DFT results

compound  symmetry  case  theory  (PF/τ)_max (300 K) [×10¹⁰ W/(m K² s)]  (PF/τ)_max (600 K) [×10¹⁰ W/(m K² s)]  (PF/τ)_max (900 K) [×10¹⁰ W/(m K² s)]
KNaNdTaO5  P4/nmm, #129  conduction-band electrons  HSE06  4.4  12  20
Mg4Se3S  Pm-3m, #221  hole transport  HSE06+SOC  12  41  79